First-principles data

crystal & symmetry & functional & result \\
\hline
GdV$_{2}$O$_{4}$ & C2 & r2SCAN+U & shortest V–O distance 2.04 Å; shortest Gd–O distance 2.24 Å \\
Ag$_{2}$ZnSiO$_{4}$ & Pc & r2SCAN & shortest Si–O distance 1.63 Å; shortest Zn–O distance 1.94 Å; shortest Ag–O distance 2.33 Å \\